* monoclinic HfO2 in P21/c, vacancy of O next to interstitial H, in its lowest form at each charge: DD-r²SCAN (remark: not checked against measurements) relaxation volume (charge state -2, electron reservoir at the VBM) 4.7 Å³, defect relaxation volume in charge state -2 at E_F = E_CBM 2.2 Å³
* SiMe3Cl adsorbed on bare MgO(100), coverage 0.71 per nm², reacted: split into SiC3H9 (on O) and Cl (on Mg), 1 Si-Cl bond opened: ωB97M-V//r²SCAN+rVV10 (remark: not checked against measurements; other products may be lower) E_ads for reactive adsorption from the gas phase (negative if exothermic) -1.02 eV
* (100) facet of HfF4, ligand transfer F* + SiCl2(CH3)2 → Cl* + SiFCl(CH3)2, which hands Cl to a top Hf atom (originally bonded to 6 F), surface area of 1.52 nm² per cell: ωB97M-V//r²SCAN+rVV10 (remark: not checked against measurements) adsorption energy of the unreacted molecule (negative = exothermic) -0.99 eV, ΔE_rxn (separated reactants → separated products) -0.23 eV, reaction energy with products still adsorbed, relative to the separated reactants -1.00 eV, desorption energy of the gaseous reaction product 0.77 eV
* amorphous 2:1:1 indium-gallium-zinc oxide, H atom (of a hydroxyl; nearest O at 0.996 and 1.68 Å; its O has Zn at 2.02 Å (which has 4 O), Zn at 2.09 Å (5 O), In at 2.17 Å (6 O)) at interstitial H (charge +1; as a hydroxyl; nearest metals Zn at 2.4 Å, In at 2.6 Å, Zn at 2.6 Å, Ga at 2.7 Å and In at 2.8 Å): r2SCAN (remark: such values missed their lab check, which had only other elements; a learned potential made the glass; includes a lasting rearrangement of the glass) ²H quadrupolar coupling constant (C_Q) 0.199 MHz, η_Q 0.03
* the reaction cyclo[C(C)CCHCHCHCH]* → cyclo[C(C)CCCHCHCH]* + H* on Ru(10-15): harmonic transition-state theory on rev-vdW-DF2 (remark: this method missed its lab check on barriers) log10 of the forward rate coefficient in s⁻¹ at 200 °C 2.6, log10 of the forward rate coefficient in s⁻¹ at 300 °C 4.5, log10 of the forward rate coefficient in s⁻¹ at 400 °C 5.9, log10 k_b (s⁻¹ per site, unit coverages) at 300 °C 6.3
* single Co atom adsorbed on Pd(100): RPBE (remark: the same calculation in r2SCAN+rVV10 missed its lab check on barriers; the slab's magnetism may be an artefact) activation energy for adatom hopping along the easiest direction 0.925 eV, E_a for exchange with a surface atom 0.524 eV
* interstitial chlorine in amorphous In2O3, charge -1, as a chloride ion, with Cl bonded to In at 2.56 Å, In at 2.97 Å: r2SCAN (remark: a learned potential made the glass) wavenumber of the highest harmonic normal mode of the defect in a frozen host 246 cm^-1, Bader effective charge of that Cl -0.68 e
* copper (Cu) in Fm-3m, unsupported Ø 0.63 nm nanowire with [110] axial orientation, made, 7 atoms per unit cell: PBEsol on rescaled r²SCAN geometries (remark: not checked against measurements) E − E_bulk per atom at 0 K 0.871 eV/atom, energy relative to bulk, normalised to the nominal surface area (T = 0 K) 1.95 J/m²
* amorphous 1:1:4 indium-gallium-zinc oxide, Zn atom (bonded to 5 O at 1.97 to 2.39 Å), quenched structure 4, no defects: LAK on r²SCAN geometries (remark: such values missed their lab check; a learned potential made the glass) ⁶⁷Zn quadrupolar coupling constant C_Q 28.6 MHz
* cubic diamond (carbon), Os_C center, total magnetic moment 0 μB for q = 0 and 1 μB for q = -1: HISS (remark: this method missed its lab check) trap level E_t − E_v (0/1−) 5.55 eV, trap depth E_c − E_t (0/1−) 0.46 eV
* tungsten silicide (WSi2) in I4/mmm, Cu_W center: PBEsol (remark: not checked against measurements) relative formation energy of Cu (most stable site = 0) under extreme W-rich conditions, at which a native defect forms at no energy cost 5.59 eV, relative formation energy of Cu (most stable site = 0) under extreme Si-rich conditions, at which a native defect forms at no energy cost 0.00 eV, relative formation energy of Cu (most stable site = 0) at chemical potentials midway between the two limits 1.65 eV
* cubic gallium(III) arsenide, Cu_i center, q = +1: r2SCAN mean Bader charge per atom for 4 As atoms lying 2.5 Å from the defect center -0.72 e, mean Bader charge per atom for 6 Ga atoms lying 2.9 Å from the defect center 0.66 e, mean Bader charge per atom for 5 As atoms lying 4.7 Å from the defect center -0.66 e
* reaction CH* → C* + H* on Ru/Si-terminated CsCl-type RuSi(110): rev-vdW-DF2 (remark: this method missed its lab check; the surface itself rearranges) E_a from the adsorbed reactant 1.08 eV
* ZrRhGa in P-62m, r2SCAN structure: PBEsol ballistic conductance per unit area across the (0001) plane 0.560 ×10¹⁵ S/m², ballistic conductance per unit area across the (10-10) plane 0.311 ×10¹⁵ S/m², ballistic conductance per unit area across the (11-20) plane 0.315 ×10¹⁵ S/m², ballistic conductance per unit area across the (10-11) plane 0.519 ×10¹⁵ S/m²
* B11 ZrAg in P4/nmm, r2SCAN structure: PBEsol ballistic conductance per unit area across the (001) plane 0.490 ×10¹⁵ S/m², ballistic conductance per unit area across the (100) plane 0.616 ×10¹⁵ S/m², ballistic conductance per unit area across the (110) plane 0.586 ×10¹⁵ S/m², ballistic conductance per unit area across the (101) plane 0.595 ×10¹⁵ S/m², ballistic conductance per unit area across the (111) plane 0.588 ×10¹⁵ S/m²
* quartz (silicon dioxide) in P3221, Si_i center, total magnetic moment 0 μB for q = +2 and 1 μB for q = +1, metastable configuration at q = +1: HISS mass-weighted atomic displacement between the relaxed +2 and +1 charge states 8.77 amu^½ Å, largest atom displacement on changing charge state, +2/+1 0.85 angstrom
* B3 aluminium antimonide, C_Sb center, defects of charge -1 at 1 × 10²⁰ cm⁻³, no scattering by free electrons or holes: PBEsol (partly with r²SCAN force constants) + T-matrix and Boltzmann transport (remark: the same calculation in r2SCAN missed its lab check on dopants that give free carriers; the defect's scattering is probably a little low) mean phonon-defect scattering rate τ⁻¹ at a frequency of 0.5 THz 0.094 ns⁻¹, mean phonon-defect scattering rate τ⁻¹ at a frequency of 1 THz 2.1 ns⁻¹, mean phonon-defect scattering rate τ⁻¹ at a frequency of 1.5 THz 24 ns⁻¹, mean phonon-defect scattering rate τ⁻¹ at a frequency of 2 THz 100 ns⁻¹, mean phonon-defect scattering rate τ⁻¹ at a frequency of 3 THz 220 ns⁻¹
* intermediate in the aqueous cleavage of the Zn-O bond of Zn(OH)(H2O)2-OGa(OH)2(H2O) (a cluster model of an oxide of In, Ga, Zn or Sn, such as IGZO or ITO) by HF, 3 further explicit waters, etchant at 1 mol/L, a path on which the metal first binds the new group; at this point: with the bond whole and a new group other than water on the metal: B3LYP-D4/C-PCM d(Zn–O) for the bond to the leaving group 1.982 angstrom, interatomic distance between Zn and F in the new bond 1.901 angstrom, bond angle between the newly attached and departing groups 115 °
* low-density non-crystalline InGaZnO4 (mass density 5.24 g/cm³), In atom (bonded to 5 O; 3.77 Å from the defect) at interstitial H (charge -1; as H on metal; nearest metals In at 1.8 Å, In at 1.9 Å, Zn at 2.8 Å, Zn at 3.0 Å and Zn at 3.3 Å): LAK on r²SCAN geometries (remark: such values missed their lab check, which had only other elements; a learned potential made the glass; usually not the lowest form at this charge; includes a lasting rearrangement of the glass) C_Q(¹¹⁵In) 257 MHz
* the gas-phase ligand exchange WCl6 + BH3 → WHCl5 + BH2Cl: transition-state theory with Eckart tunneling on CCSD(T)//ωB97X-D3(BJ) (ωB97X-V for some structures) (remark: not checked against measurements; one step's saddle wasn't found in DFT; its basis overbinds saddles with such heavy atoms, so the barrier is probably too low) log10 rate constant (cm3 molecule-1 s-1, 100 °C, high-P limit) -15.8, log10 rate constant (cm3 molecule-1 s-1, 200 °C, high-P limit) -15.0, log10 rate constant (cm3 molecule-1 s-1, 300 °C, high-P limit) -14.4, log10 rate constant (cm3 molecule-1 s-1, 400 °C, high-P limit) -14.0
* amorphous Ga-Zn oxide (Ga:Zn = 1:1), Ga atom (bonded to 4 O; 3.17 Å from the defect) at an O vacancy (charge +2; the missing O was bonded to 1 Ga and 2 Zn; nearest metals Ga at 1.8 Å, Zn at 2.1 Å, Zn at 2.2 Å, Ga at 3.2 Å and Zn at 3.5 Å): r2SCAN (remark: not checked against measurements; a learned potential made the glass; without the cell's charged background, about 0.2 eV higher per unit of positive charge; with the core hole its sign may differ) initial-state ΔBE(Ga 1s) vs. the Ga mean in the defect-free film 0.51 eV, defect-induced initial-state shift in the Ga 1s binding energy of the same atom 0.37 eV
* zinc-blende AlAs in F-43m, O on As's site next to interstitial H, in its lowest form at each charge: HSE06 (remark: not checked against measurements) P_min (q = 0), lowest principal value of the elastic dipole tensor P_ij (P > 0 for expansion) -17.2 eV, second-largest principal component of the elastic dipole tensor for charge state 0 (positive if the defect expands the lattice) -14.0 eV, largest principal value of the elastic dipole tensor in charge state 0 (positive for lattice expansion) 0.1 eV
* Al(111)/w-Al0.67Sc0.33N(0001)/Al(111) capacitor in short circuit, 8 cation planes thick, ordered alloy with zigzag chains of the rarer cation, fcc Al strained to fit the film, abrupt single-domain model, with 1/3 N removed for each outermost cation at its top interface, polarized away from the top interface: r²SCAN+rVV10 (remark: not checked against measurements; an electrode reconstructed in the reference capacitor) change in conduction band offset at the top electrode relative to the stoichiometric interface -0.19 eV
* Si-doped wurtzite Al0.67Sc0.33N with Si on 12.5% of cation sites and charge-compensating vacancies on 4.17% of cation sites, zero stress, single Al24Sc16Si6N48 SQS, homogeneous polarization switching via the nonpolar h-BN-like phase: PBEsol (remark: the same calculation in r2SCAN+rVV10 missed its lab check; real films switch at far lower fields) intrinsic coercive field from the maximum slope of the switching path, forward 12.9 MV/cm, backward intrinsic coercive field (maximum-slope estimate from the switching path) 12.7 MV/cm
* NHN adsorbed on Mo(111): rev-vdW-DF2 (remark: this method missed its lab check) formation energy ΔE_f with respect to gaseous NH3 and H2 0.30 eV
* aqueous-phase scission of the indium–oxygen bond in In(OH)F(H2O)-OIn(OH)2(H2O) (a molecular model for In2O3) by the F⁻ ion, 3 extra explicit H2O, [etchant] = 1 M, incoming ligand coordinates to the metal first: ωB97M-V/SMD//B3LYP-D4 (remark: this method missed its lab check; rough, as its top isn't a saddle; the metal has fewer neighbors than in many solids, so may react far more easily than its film; the metal may hold too few waters; ωB97M-V's barriers on metals are below measured ones; forms with a further bridge, which can be much lower, were left out) gas-phase electronic contribution to ΔG‡ at 25 °C 15.7 kJ/mol, ΔΔG‡_solv (continuum model, 25 °C) 25.1 kJ/mol, zero-point energy contribution to the Gibbs free energy of activation at 25 °C -2.0 kJ/mol, thermal enthalpy contribution to ΔG‡ at 25 °C -0.8 kJ/mol, entropy term (-TΔS) of the free energy barrier at 25 °C 0.3 kJ/mol
* a free-standing (010) film of 2 cation layers cut from brookite (Pbca) TiO2, indexed on a 9.2 × 5.4 × 5.1 Å cell, bare: r²SCAN+rVV10 (remark: not checked against measurements; the film left that phase as it relaxed, and what it became depends on the search) avg. bond length of surface O (CN = 2) 1.82 angstrom, average net atomic charge (Bader) of surface oxygen with 2 cation neighbors -1.04 e, avg. bond length of surface O (CN = 3) 1.99 angstrom, average net atomic charge (Bader) of surface oxygen with 3 cation neighbors -1.21 e
* interstitial hydrogen in amorphous Ga2O3, charge -1, hydroxyl O bonded to Ga at 1.95 and 2.02 Å, next O at 2.45 Å from H: r2SCAN (remark: a learned potential made the glass; this method's wavenumbers just missed their lab check) harmonic wavenumber of the O–H stretching mode 3790 cm^-1, O–H bond length 0.964 angstrom, Bader net charge on hydrogen 0.60 e
* antipolar orthorhombic (Pbca) Hf0.5Zr0.5O2 with V on 12.5% of the cation sites and N on 6.25% of the anion sites, stress-free, one quasi-random Hf14Zr14V4O60N4 cell: r²SCAN+rVV10 average effective coordination number of O 3.4, average bond length l_av of O 2.125 angstrom, average effective coordination number of N 1.0, average bond length l_av of N 1.632 angstrom
* Lu5 Sn3 in P63/mcm, relaxed using the r2SCAN functional: LAK ballistic conductance per unit area across the (0001) plane 0.215 ×10¹⁵ S/m², ballistic conductance per unit area across the (10-10) plane 0.184 ×10¹⁵ S/m², ballistic conductance per unit area across the (11-20) plane 0.186 ×10¹⁵ S/m², ballistic conductance per unit area across the (10-11) plane 0.209 ×10¹⁵ S/m²
* polar orthorhombic (Pca21) Hf0.5Zr0.5O2 with Bi on 18.8% of the cation sites and compensating vacancies on 4.69% of the O sites, stress-free, one quasi-random Hf13Zr13Bi6O61 cell: r2SCAN (remark: not checked against measurements; uncertain, as one strain is very soft) bulk modulus (Voigt–Reuss–Hill average) 178 GPa, VRH shear modulus 66 GPa
* a single Ag adatom on one layer of pseudomorphic Ag on W(110): PBEsol (remark: not checked against measurements; the clean slab's structure differs between functionals; the added element's arrangement is assumed) activation energy for adatom hopping along the easiest direction 0.250 eV